DFT results

At the r²SCAN level, a (001) film of IrNiO4 (around 10 Å in thickness, indices relative to the ordered structure's axes) shows a density of states within about 0.2 eV of the Fermi level of 0.457 states/eV per atom, a spin polarisation near the Fermi level of 22.36 % and a largest spin moment on one atom of 1.059 μB.
At the r²SCAN level, the (11-20) surface of HfV3C4 [R-3m] (6.0 Å film) shows a density of states within about 0.2 eV of the Fermi level of 0.502 states/eV per atom.
According to GGA-PBEsol, the (110) tetragonal Ba4CaAg surface [P4/mmm, no. 123] (thickness t = 5.8 Å) has a density of states within about 0.2 eV of the Fermi level of 1.409 states/eV per atom.
According to HSE, the (001) orthorhombic RhPt3In surface [Cmcm, no. 63] (thickness t = 5.9 Å) (remark: doubtful) has a density of states within about 0.2 eV of the Fermi level of 0.622 states/eV per atom.
At the LDA level, the (010) orthorhombic Ca2NiCuSn4 surface [Amm2, no. 38] (thickness t = 8.7 Å) shows a density of states within about 0.2 eV of the Fermi level of 0.507 states/eV per atom.
According to EV93, a (110) film of Zr2MnRh (thickness: approx. 11 Å) has a density of states within about 0.2 eV of the Fermi level of 0.673 states/eV per atom, a spin polarisation near the Fermi level of -36.83 % and a largest spin moment on one atom of 2.865 μB.
According to r²SCAN, the (110) tetragonal TaNbCrFe surface [P4mm, no. 99] (thickness t = 6.5 Å) has a density of states within about 0.2 eV of the Fermi level of 0.840 states/eV per atom, a spin polarisation near the Fermi level of -6.54 % and a largest spin moment on one atom of 2.601 μB.
According to GGA-PBEsol, a (100) film of Y2Zn2Al (thickness t ≈ 10 Å (ordered-cell indices), La substitution at the outermost Y sites) has a density of states within about 0.2 eV of the Fermi level of 1.022 states/eV per atom.
According to LDA, the (110) tetragonal HfZrAuAg surface [P4mm, no. 99] (thickness t = 12.2 Å) has a density of states within about 0.2 eV of the Fermi level of 0.684 states/eV per atom.
At the GGA-PBEsol level, the (100) surface of Ti6RuFe [I4/mmm] (10.6 Å film) shows a density of states within about 0.2 eV of the Fermi level of 1.149 states/eV per atom.
According to HSEsol+SOC, the (100) tetragonal YTaGe surface [P4/nmm, no. 129] (thickness t = 8.0 Å) has a density of states within about 0.2 eV of the Fermi level of 0.449 states/eV per atom.
At the r2SCAN+SOC level, the (100) surface of PtSn2 [P21/c] (12.1 Å film) shows a density of states within about 0.2 eV of the Fermi level of 0.456 states/eV per atom.